aqueous cleavage of the Si-H bond of Si(OSiH3)3-H (a cluster model of silicon's native oxide) by HF with H3O⁺, 3 further explicit waters, etchant at 1 mol/L, its parts already together, associative path; ωB97M-V/SMD//B3LYP-D4 (remark: this method missed its lab check; the change with temperature is unreliable); Gibbs energy barrier at 80 °C (largest rise from the reactants or any minimum reached first) 108.6 kJ/mol; log10 of the Eyring rate per bond in s⁻¹ (80 °C, 1 mol/L of preassociated etchant) -3.2
gas-phase reaction TaF(OH)4 → TaF(OH)3 + OH; PBE0-D3(BJ) (remark: not checked against measurements); bond dissociation enthalpy at 298 K 468.2 kJ/mol; reaction entropy at 298 K and 1 bar 184 J/(mol K)
bare TiN(100) versus amorphous SiO2 with 4.1 OH per nm², initial uptake of (benzene)(1,3-cyclohexadiene)ruthenium after the inhibitor butanethiol (100 Pa; a layer with a one-molecule gap in each cell wherever it stays), precursor at 10 Pa; transition-state theory on optB88-vdW//r2SCAN+rVV10 (no better than guessing on published processes) (remark: r2SCAN+rVV10 missed its lab check on sticking probabilities; first steps on ideal surfaces, not a film's selectivity; one patch of a glass that a learned potential made; the limits are for a further step that takes 1 s or no time; the slab has a lower form; this approach missed its lab check on selectivity; uptake on SiO2 may be too low; uptake on TiN(100) is rough); lower limit of log10 of the uptake rate on TiN(100) over that on SiO2 (150 °C) -46.2; lower limit of log10 of the uptake rate on TiN(100) over that on SiO2 (250 °C) -37.7; lower limit of log10 of the uptake rate on TiN(100) over that on SiO2 (350 °C) -31.7; upper limit of log10 of the uptake rate on TiN(100) over that on SiO2 (150 °C) -45.1; upper limit of log10 of the uptake rate on TiN(100) over that on SiO2 (250 °C) -33.8; upper limit of log10 of the uptake rate on TiN(100) over that on SiO2 (350 °C) -26.1
gas-phase reaction AsCl3 + HF → AsFCl2 + HCl; CCSD(T)//PBE0-D3(BJ) (remark: not checked against measurements; the barrier from the reactants' complex may be much higher); activation enthalpy at 298 K (one step, from separated reactants) 115.1 kJ/mol
cubic gold (Au) in Fm-3m, in shear on (001) along [100], other stresses relaxed; GGA-PBEsol (remark: the same calculation in r2SCAN missed its lab check; so low a stress is rough, and there may be a later peak); ideal shear strength (first peak of the true stress) 1.38 GPa
bond scission in a free SiF(OH)3 molecule to form SiF(OH)2 and OH; PBE0-D3(BJ)//ωB97X-D3(BJ) (remark: not checked against measurements); bond dissociation energy at 0 K 5.64 eV
β-ZrF4(100) slab with one ZrF4 unit added, reaction Zr* + 4 F* + H(Me2amd)(g) → ZrF3(Me2amd)(g) + HF(g) (Me2amd = N,N'-dimethylacetamidinate) at the added Zr atom (originally bonded to 6 F), 1.54 nm² cell; rev-vdW-DF2//r2SCAN+rVV10 (remark: r2SCAN+rVV10 missed its lab check on which materials etch); overall reaction energy per atom removed 1.68 eV
HfZrO4 in Cmmm, B on O's site, on the 4j site with 2 Hf + 1 Zr neighbours at a mean 2.10 Å; DD-RSH-CAM; distance from the B atom to its nearest neighbour, O (charge +5) 1.36 Å; displacement of the B atom from the lattice site (charge +5) 2.35 Å; distance from the B atom to its nearest neighbour, O (charge +4) 1.38 Å; displacement of the B atom from the lattice site (charge +4) 2.32 Å; distance from the B atom to its nearest neighbour, O (charge +3) 1.49 Å; displacement of the B atom from the lattice site (charge +3) 1.93 Å
gaseous tris(N,N'-diisopropylformamidinato)indium (In(iPr-fmd)3), C atom (bonded to 3 H and C; one of 12 alike), isolated molecule; r2SCAN ΔSCF on r2SCAN+rVV10 geometries (remark: its lab check passed, but lacked some of these elements); core-level C 1s binding energy (from the vacuum level, calibrated to one measured line) 289.81 eV; core-level C 1s binding-energy shift (relative to C bonded to 4 H in gaseous CH4) -1.03 eV; initial-state part of the C 1s shift (relative to C bonded to 4 H in gaseous CH4) 0.00 eV; final-state (screening) part of the C 1s shift (relative to C bonded to 4 H in gaseous CH4) -1.03 eV
a-SiO2 slab with 4.1 surface OH per nm², reaction O-H* + BuCCH → O-(BuCCH·H)* (BuCCH = 1-hexyne), 1.45 nm² cell; ωB97M-V//r2SCAN+rVV10 (remark: not checked against measurements; one patch of a glass that a learned potential made; the slab has a lower form); reaction energy (from the separated reactants to the adsorbed products, with the surface annealed) -1.64 eV
CH3I adsorbed on Al/Sc-terminated Al3Sc(111); optB88-vdW//rev-vdW-DF2 (remark: the same calculation in rev-vdW-DF2 missed its lab check); adsorption energy (negative if bound) -0.81 eV; formation energy (against CH4(g), HI(g) and H2(g)) -0.18 eV
a-InGaZnO4 (cooling rate 270 K/ps), O atom (bonded to 1 In and 2 Ga at 1.90 to 2.08 Å), defect-free, quenched sample 4; r²SCAN (remark: such values missed their lab check; a learned potential made the glass); quadrupole coupling C_Q of ¹⁷O 5.07 MHz; field-gradient asymmetry η 0.26
m-zirconium dioxide, Ba dopant on a Zr site (Ba_Zr), in its lowest form at each charge; r²SCAN (remark: not checked against measurements); lowest principal value of the elastic dipole (positive if it expands the crystal) (charge -2, Fermi level at the valence band top) 12.8 eV; middle principal value of the elastic dipole (positive if it expands the crystal) (charge -2, Fermi level at the valence band top) 25.3 eV; highest principal value of the elastic dipole (positive if it expands the crystal) (charge -2, Fermi level at the valence band top) 34.6 eV
alpha-aluminum oxide, In dopant on an Al site (In_Al), charge -1, spin 1/2, about C3 symmetry, nucleus: Al with 6 O at 1.85 to 1.99 Å, 4.84 Å from the atom with the most spin, mean of 3 alike; r2SCAN on HSE06 geometries (remark: this charge is never the stable one; the isotropic part lacks core polarization); isotropic ²⁷Al hyperfine coupling a 13.2 MHz; axial ²⁷Al hyperfine coupling b (A∥ = a + 2b) 0.34 MHz
gas-phase electron-impact dissociative ionization RuH(CO)3 + e⁻ → H⁺ + Ru(CO)3 + 2e⁻; PBE0-D3(BJ)//ωB97X-D3(BJ) (remark: not checked against measurements); thermochemical threshold energy at 0 K 16.22 eV
gas-phase transition state leading from MoF6 + Si(NH2)(OSiH3)3 to Mo(NH2)F5 + SiF(OSiH3)3, singlet path; second reactant: a molecular model of an amino group on oxide; surface modeled: silicon oxynitride; ωB97X-D3(BJ); magnitude of the imaginary frequency 61 cm-1; total Hirshfeld charge on the first reactant's atoms -0.03 e
step in which adsorbed RuCl4 and adsorbed H react to give adsorbed RuCl3 and adsorbed HCl on Ru(0001); harmonic transition-state theory on rev-vdW-DF2 (remark: this method missed its lab check on barriers; probably too high; only an estimate, as no saddle converged); log10 of the forward rate constant in s⁻¹ (200 °C, per site at unit coverages) -4.9; log10 of the forward rate constant in s⁻¹ (300 °C, per site at unit coverages) -1.1; log10 of the forward rate constant in s⁻¹ (400 °C, per site at unit coverages) 1.5
orthorhombic Y2Rh3Sn5 in Cmc2_1, r2SCAN structure, axes a < c < b; GGA-PBEsol; ballistic conductance per area (across the (111) plane) 0.469 ×10¹⁵ S/m²
HfO2 in space group Pca2₁ (No. 29), (011) film at +3% biaxial strain, uniform polarization reversal with oxygen crossing the cation planes, through Pbcm; GGA-PBEsol (remark: the same calculation in r2SCAN+rVV10 missed its lab check; real films switch at far lower fields); intrinsic coercive field from the path's steepest slope (forward) 15.9 MV/cm; intrinsic coercive field from the path's steepest slope (backward) 15.9 MV/cm
NiAl in Pm-3m, Hf on Al's site, rich limits set by the pure elements or spontaneous vacancies, ignoring other compounds; PBEsol on r2SCAN geometries (remark: not checked against measurements); solution energy (Ni-rich, Hf from bulk Hf) -0.53 eV; solution energy (Al-rich, Hf from bulk Hf) 0.59 eV
gaseous ZnCl(NH2), name: amidochlorozinc; ωB97M-V//ωB97X-D3(BJ); Zn 4s share of the extra electron's orbital in the relaxed anion 52 %; N 2p share of the extra electron's orbital in the relaxed anion 10 %; Cl 3p share of the extra electron's orbital in the relaxed anion 9 %; share of the extra electron's orbital in the relaxed anion that lies outside the free atoms' occupied shells 24 %; root-mean-square radius of the extra electron's orbital in the relaxed anion 2.2 Å
aqueous-phase reaction between HF and Zr(OH)3(OZrF3) forming ZrF4 and Zr(OH)4, undissociated molecules at 1 mol/L in pure water, no explicit solvent; PBE0-D3(BJ)/SMD//B3LYP-D4 (remark: checked against only a few measurements; the continuum hydrates HF too weakly); Gibbs energy of reaction at 25 °C -28.5 kJ/mol
hexagonal close-packed osmium; r2SCAN + SOC (remark: not checked against measurements); squared Drude plasma energy (along a) 58.0 eV²; squared Drude plasma energy (along c) 83.3 eV²
diamond-cubic Ge in Fd-3m, Au on Ge's site, net spin 0 μB at charge -1 and 1 μB at charge -2; HSE06 (remark: the spin is unsure; such barriers missed their lab check, and real ones can be far lower); classical capture barrier from the configuration-coordinate curves (electron capture at charge -1) 0.01 eV; Marcus capture barrier (electron capture at charge -1) 0.01 eV; Marcus capture barrier (hole capture at charge -2) 0.89 eV
water attack on cluster-modeled SiBN (Si(NH2)3-NHBH2) with Si-N bond rupture in aqueous solution, 3 further explicit waters, in pure water, associative path; r2SCAN-D4/SMD//B3LYP-D4 (remark: this method missed its lab check); Gibbs energy of the reactant complex relative to the separated reactants (25 °C) 7.9 kJ/mol; Gibbs energy of the first transition state relative to the separated reactants (Si-O forms, 25 °C) 65.0 kJ/mol; Gibbs energy of the first intermediate relative to the separated reactants (adduct, 25 °C) -18.1 kJ/mol; Gibbs energy of the second transition state relative to the separated reactants (Si-O forms and H transfer, 25 °C) 59.9 kJ/mol; Gibbs energy of the second intermediate relative to the separated reactants (adduct, 25 °C) -21.4 kJ/mol; Gibbs energy of the third transition state relative to the separated reactants (Si-N breaks and H transfer, 25 °C) 55.9 kJ/mol
MgO with a hydroxylated (111) face carrying bridging OH at an areal density of 13.1 nm⁻², O atom (in CH3O3S; bonded to S, and to 3 Mg of the surface) of the adsorbed product of the step OH* + MeSO3H → O3SMe* + H2O, coverage 1.09 per nm²; PBEsol ΔSCF on r2SCAN+rVV10 geometries (remark: not checked against measurements; the product may have lower forms); core-level O 1s binding-energy shift (relative to O bonded to S in gaseous MeSO3H) -2.98 eV
t-HfO2:Sm (P42/nmc) with 6.25% Sm on the cation sublattice and 1.56% charge-compensating V_O on the O sublattice, stress-free, one quasi-random Hf30Sm2O63 cell; LDA (remark: the same calculation in r2SCAN+rVV10 missed its lab check; the tetragonal cell is distorted, and is tetragonal only on average); mean static permittivity (at fixed strain) 38.4; lowest principal static permittivity (at fixed strain) 22.9; middle principal static permittivity (at fixed strain) 42.8; highest principal static permittivity (at fixed strain) 49.5
monoclinic (P21/c) ZrO2 with Sc on 3.12% of the cation sites and V on 3.12% of the cation sites, stress-free, one quasi-random Zr30ScVO64 cell; HSE06; mean static permittivity (at fixed strain) 20.4; lowest principal static permittivity (at fixed strain) 16.6; middle principal static permittivity (at fixed strain) 21.0; highest principal static permittivity (at fixed strain) 23.7
SiH2Cl* on tetragonal MoSi2(110) (Mo/Si termination); rev-vdW-DF2 (remark: this method missed its lab check); formation energy (against SiH4(g), HCl(g) and H2(g)) -2.00 eV
Ge (Fd-3m) with B on 0.463% of the Ge sites (2.0×10²⁰ cm⁻³), periodic array of neutral dopants, at the undoped r2SCAN lattice, no spin-orbit coupling, conduction band edge taken at L; r²SCAN (remark: not checked against measurements); shift of the valence band edge on doping (aligned at the host's cores) 0.016 eV; spectral weight kept by the valence band edge 100 %; share of the valence band edge on B 0.4 %; shift of the conduction band edge on doping (aligned at the host's cores) 0.008 eV; spectral weight kept by the conduction band edge 100 %; share of the conduction band edge on B 0.3 %
bare W(110), reaction Hf(NMe2)4 → C8H23HfN4* + H* (by C-H scission; Hf(NMe2)4 = tetrakis(dimethylamido)hafnium) at a full inhibitor layer of hexanethiol (bound by HexSH → C6H13S* + ½ H2; 6.1 per nm²), less one molecule per cell,, 1.48 nm² cell, gas at 10 Pa; transition-state theory on optB88-vdW//r2SCAN+rVV10 (remark: not checked against measurements; from a constrained structure, not a true saddle; the inhibitors move aside, over an unknown barrier; the reference layer relaxed to a lower form; with estimated vibrations); Arrhenius activation energy of the reaction from the adsorbed state (250 °C) 6.14 eV; log10 of the rate constant of the reaction from the adsorbed state in s⁻¹ (250 °C) -50.7; log10 of the reaction probability per collision (250 °C) -61.0
cubic trimolybdenum silicide (Mo3Si) in Pm-3n, vacancy on the Mo sublattice (V_Mo); RPBE (remark: the same calculation in r2SCAN missed its lab check on diffusion in compounds); effective formation energy (stoichiometric crystal at 300 °C) 1.84 eV